the reaction Ir(hfac)(CO)2* → Ir(CO)2* + hfac* on Ir(111) precovered with 5.6 CO per nm², 1.61 nm² cell, hfac: hexafluoroacetylacetonate; RPBE//rev-vdW-DF2 (remark: DFT didn't follow the whole path; the clean surface's value is doubtful); transition-state destabilization relative to the clean surface, both energies referenced to the gas (positive = less stable): 2.30 eV
CH3CH2I(ads) → C2H5(ads) + I(ads) on Ru(0001) with 0.6 nm⁻² of preadsorbed para-cymene, 1.59 nm² cell, cymene: p-cymene; optB88-vdW//rev-vdW-DF2 (remark: the same calculation in rev-vdW-DF2 missed its lab check on clean surfaces' barriers; the clean surface's cell may differ in width); transition-state destabilization relative to the clean surface, both energies referenced to the gas (positive = less stable): 0.38 eV
surface reaction MoBr4_ads → MoBr3_ads + Br_ads on Mo(110) with 7.1 × 10¹⁴ cm⁻² of preadsorbed CH3, periodic surface cell of 1.12 square nanometres; rev-vdW-DF2 (remark: this method missed its lab check on clean surfaces' barriers; the clean surface's value is doubtful); transition-state destabilization relative to the clean surface, both energies referenced to the gas (positive = less stable): 5.12 eV